Calculated properties

[HSE06] N substituting for O, with H added, near the a-Al2O3/a-InGaZn4O7 interface, depth in a-InGaZn4O7 = 6.4 Å, relative to interface 1 (remark: one site in one model; includes a wider rearrangement of the stack; its depth differs with its charge; this method missed its lab check): (+3/0) charge transition level above the a-InGaZn4O7 VBM = 1.32 eV